Calculated properties

## wurtzite Al0.67Sc0.33N(0001) film sandwiched between two W(110) electrodes under short-circuit boundary conditions, 8 cation planes thick, ordered alloy with zigzag chains of the rarer cation, bcc W strained to fit the film, abrupt single-domain model, with 2/3 N added for each outermost cation at its top interface, polarized toward the top interface
PBEsol on r2SCAN+rVV10 geometries results
remark: the same calculation in HSE06 missed its lab check
conduction-band offset from the electrode Fermi level (P away from the interface): 0.70 eV
Φ_n (P pointing toward the interface): 1.71 eV
p-type Schottky barrier with polarisation pointing away from the interface: 2.16 eV
Schottky barrier for holes Φ_Bp (P toward the contact): 1.16 eV

## reaction Rh(EtCp)(cod)* → Rh(cyclo[C(CHCH3)CHCHCHCH])(cod)* + H* on Rh(111) precovered with 10.2 H per nm², 1.57 nm² cell, cod: 1,5-cyclooctadiene
r2SCAN+rVV10//rev-vdW-DF2 results
remark: the same calculation in rev-vdW-DF2 missed its lab check on clean surfaces' barriers; the slab's lower magnetic state isn't used
transition-state energy relative to the adsorbed reactant: 0.27 eV
transition-state destabilisation relative to the clean surface, both energies referenced to the gas (positive = less stable): 0.17 eV

## gaseous AcOH, name: acetic acid
G0W0@ωB97X-D3(BJ)//ωB97X-D3(BJ) results
remark: not checked against measurements
IE of occupied level 9, numbered from the top with degenerate levels merged: 20.7 eV
IE of occupied level 10, numbered from the top with degenerate levels merged: 24.8 eV
IE of occupied level 11, numbered from the top with degenerate levels merged: 31.8 eV
IE of occupied level 12, numbered from the top with degenerate levels merged: 34.4 eV

## C_N near the pseudomorphic Al0.25Ga0.75N/GaN(0001) heterointerface, 4.2 Å into the GaN from interface 1, the Ga face, (0001), of GaN against Al0.25Ga0.75N
DFT-r2SCAN results
remark: one site in one model; the same calculation in HSE06 missed its lab check
ε(0/-1) − E_VBM, GaN: 0.41 eV

## shorted capacitor of wurtzite Al0.67Sc0.33N (0001) on Mo(110) and under Al(111), 8 cation planes thick, ordered alloy with zigzag chains of the rarer cation, bcc Mo and fcc Al strained to fit the film, abrupt single-domain model, polarized toward the top interface, planes counted from the interface that the polarization points away from
r2SCAN+rVV10 results
remark: not checked against measurements
local cation–anion polar displacement normal to the interface at cation plane 1: 0.53 angstrom
local cation–anion polar displacement normal to the interface at cation plane 2: 0.50 angstrom
local cation–anion polar displacement normal to the interface at cation plane 3: 0.51 angstrom
local cation–anion polar displacement normal to the interface at cation plane 4: 0.51 angstrom
local cation–anion polar displacement normal to the interface at cation plane 5: 0.51 angstrom
local cation–anion polar displacement normal to the interface at cation plane 6: 0.50 angstrom

## clean Ru(0001), ordered monolayer of C6H6O (R-OH → RO* + ½ H2, R = phenyl), 3.17 molecules per nm², 1 per cell
r2SCAN+rVV10 on rev-vdW-DF2 geometries results
remark: not checked against measurements; a ring has leant over, and binds through its carbons
ΔE_rxn per molecule (vs uncoated surface + gas, negative if favourable): -1.46 eV

## loss of one H atom from adsorbed Mo(CH2CHCHCH2)3 to the Mo(110) surface, leaving Mo(CH2CHCHCH2)2(CH2CHCCH2)* and H*, at a NH precoverage of 9.1 per nm², 1.75 nm² cell
RPBE//rev-vdW-DF2 results
remark: the layer has a lower arrangement that the search missed; it binds differently on the clean surface
transition-state destabilisation relative to the clean surface, both energies referenced to the gas (positive = less stable): 3.89 eV

## reaction Al(N(CH3)3)* → Al* + N(CH3)3* on Al-terminated D023-ZrAl3(110)
r2SCAN+rVV10//rev-vdW-DF2 results
remark: this method puts whole depositions too far uphill
reaction energy at infinite separation of the adsorbed species: -0.28 eV

## the reaction NH2NH* → NH2N* + H* on Pt(111)
harmonic transition-state theory on optB88-vdW//rev-vdW-DF2 results
remark: the same calculation in rev-vdW-DF2 missed its lab check on barriers
log10(k_f/s⁻¹) at 200 °C: 0.9
log10(k_f/s⁻¹) at 300 °C: 3.1
log10(k_f/s⁻¹) at 400 °C: 4.7
300 °C reverse rate constant per site at unit coverages, log10(k/s⁻¹): 1.6

## a-InZnO (In:Zn = 1:2), O atom (bonded to 1 In and 3 Zn; 3.69 Å from the defect) at interstitial H (charge -1; as a hydroxyl; nearest metals Zn at 2.7 Å, In at 2.7 Å, Zn at 2.8 Å, Zn at 3.1 Å and Zn at 3.1 Å)
DFT-r2SCAN results
remark: such values missed their lab check; a learned potential made the glass; it may ionize in a larger cell; metals trap two of the electrons, and in HSE06 such forms are almost never as stable as charge +1; includes a lasting rearrangement of the glass
¹⁷O quadrupole coupling constant (C_Q): 2.63 MHz
η (EFG): 0.75

## amorphous indium gallium zinc oxide with an atomic ratio of In:Ga:Zn = 2:3:1, O atom (bonded to 2 Ga and 1 Zn; 3.74 Å from the defect) at an O vacancy (charge +2; the missing O was bonded to 2 Ga and 1 Zn; nearest metals Zn at 2.2 Å, In at 2.5 Å, Ga at 2.7 Å, Ga at 3.0 Å and Zn at 3.2 Å)
DFT-r2SCAN results
remark: such values missed their lab check; a learned potential made the glass
¹⁷O quadrupole coupling constant (C_Q): 5.57 MHz
η (EFG): 0.79

## amorphous In-Ga-Zn oxide (In:Ga:Zn = 10:1:1), In atom (with a share of the trapped electrons; neighbours O at 2.14, 2.17, 2.19 and 2.32 Å; nearest metal Ga at 2.75 Å; 1.62 Å from the defect) at an O vacancy (charge 0; the missing O was bonded to 2 In and 1 Ga; nearest metals Ga at 1.5 Å, In at 1.6 Å, In at 2.3 Å, In at 3.2 Å and In at 3.5 Å)
DFT-r2SCAN results
remark: a learned potential made the glass
s-electron gain inside the atomic sphere vs. the same atom with no defect: 0.12

## gas-phase dissociative ionization e⁻ + Ir(iPr-amd)(C2H4) → Ir(iPr-amd)⁺ + C2H4 + 2 e⁻, iPr-amd: N,N'-diisopropylacetamidinato
PBE0-D3(BJ)//ωB97X-D3(BJ) results
remark: not checked against measurements
thermochemical reaction threshold ΔE(0 K): 8.43 eV

## solid Ti(OCH2tBu)2(C6H6NO)2 (C6H6NO has SMILES [O-]Cc1ccccn1), molecular crystal, space group Cc, 2 formula units per primitive cell
r2SCAN+rVV10//rev-vdW-DF2 results
remark: the same calculation in rev-vdW-DF2 missed its lab check on differences between like compounds
sublimation energy excluding zero-point and thermal contributions: 187.6 kJ/mol
subl. enthalpy (298 K, ΔE_static − 2RT approximation): 182.6 kJ/mol

## Ir(EtCp)(chd) adsorbed on Ir(211) precovered with 7.7 O per nm², 1.82 nm² cell, chd: 1,3-cyclohexadiene
RPBE//rev-vdW-DF2 results
remark: the same calculation in rev-vdW-DF2 missed its lab check on clean surfaces; an adsorbate's ring lies on the surface, and has nearly left its metal
adsorption energy ΔE_ads (exothermic negative): 2.32 eV
coverage-induced change in adsorption energy from the clean surface (positive if weaker): 4.23 eV

## the reaction Al(N(CH3)3)* → Al* + N(CH3)3* on Al/Cu-terminated θ-CuAl2(101)
harmonic transition-state theory on optB88-vdW//rev-vdW-DF2 results
remark: the same calculation in rev-vdW-DF2 missed its lab check on barriers
log10(k_f/s⁻¹) at 200 °C: 6.5
log10(k_f/s⁻¹) at 300 °C: 7.7
log10(k_f/s⁻¹) at 400 °C: 8.6
300 °C reverse rate constant per site at unit coverages, log10(k/s⁻¹): 8.6

## Si3H8 adsorbate on the NiSi(111) slab with mixed Ni–Si termination and a pre-existing adlayer of 1.7 CH2CHCH2 units per nm², 1.16 nm² cell
optB88-vdW//rev-vdW-DF2 results
remark: the same calculation in rev-vdW-DF2 missed its lab check on clean surfaces; an adsorbed state may be short-lived
coverage-induced change in adsorption energy from the clean surface (positive if weaker): -0.09 eV

## V_O complex with 2 N replacing 2 neighboring O, near the a-Al2O3/a-SiO2 interface, 1.2 Å into the amorphous Al2O3 from interface 1
DFT-r2SCAN results
remark: one site in one model; one charge is only metastable; includes a wider rearrangement of the stack; an unsure charge correction; the same calculation in HSE06 missed its lab check
-2/-3 trap level above the valence band edge of amorphous Al2O3: 6.26 eV

## silicon vacancy near the interface of HfO2/SiO2 on the (001) surface of Si, 3.0 Å into the Si from interface 1, the upper (001) face of Si against SiO2, at a site bonded to 4 Si
HISS results
remark: one site in one model; a nearby site is lower; a lower state of another sort isn't counted; not converged with the cell's size; the same calculation in HSE06 missed its lab check
Fermi energy relative to the Si VBM at which charge states +1 and 0 are equally stable: 0.42 eV

## Nb2N (P-31m), La(Nb) defect, rich limits set by the pure elements or spontaneous vacancies, ignoring other compounds
RPBE on r2SCAN geometries results
remark: not checked against measurements
solution energy of La under Nb-rich conditions, relative to bulk La: 2.61 eV
solution energy of La under N-rich conditions, relative to bulk La: 1.39 eV

## a-GaZnO (Ga:Zn = 2:1), O atom (neighbours Ga at 1.81 Å (which has 4 O), Ga at 1.84 Å (5 O), Zn at 2.06 Å (4 O)), defect-free, quenched sample 8, 1 eV broadening, energy scale calibrated to ZnO's measured peak
r2SCAN with a full core hole results
remark: such values missed their lab check; a learned potential made the glass
X-ray absorption onset E_onset at the O K edge (0.25 Mb criterion): 532.67 eV
centre of gravity of the oxygen K-edge X-ray absorption spectrum over 528–548 eV: 538.74 eV
1st peak energy in O K-XANES (of 2 peaks): 535.3 eV
energy of the 2nd of 2 peaks in the O K-edge XANES: 536.7 eV

## a-InZnO (In:Zn = 5:1), O atom (bonded to 4 In; 2.98 Å from the defect) at interstitial H (charge -1; as a hydroxyl; nearest metals In at 2.6 Å, In at 2.6 Å, In at 2.7 Å, Zn at 2.9 Å and In at 2.9 Å)
LAK on r2SCAN geometries results
remark: such values missed their lab check; a learned potential made the glass; it may ionize in a larger cell; metals trap two of the electrons, and in HSE06 such forms are almost never as stable as charge +1; includes a lasting rearrangement of the glass
¹⁷O quadrupole coupling constant (C_Q): -1.73 MHz

## Ni-terminated δ-Ni2Si(100) with Pd substituted for one Si atom 0.6 Å below the surface, axes b < a < c
rev-vdW-DF2 results
remark: this method missed its lab check on pure metals; the clean slab may be magnetic
substitution energy E_sub (Pd on the Si site, elemental solid reference states): 2.18 eV

## t-phase ZrO2 (P42/nmc) with 12.5% Al (cation-site basis) and 3.12% compensating O vacancies (O-site basis), clamped to the polar phase's (111) plane at 0% biaxial strain, in its own lowest orientation, one quasi-random Zr28Al4O62 cell
r2SCAN+rVV10 results
remark: the tetragonal cell is distorted, and is tetragonal only on average
mean Born effective charge on Al atoms: 3.18 e
mean Born effective charge on Zr atoms: 5.28 e
mean Born effective charge on O atoms: -2.59 e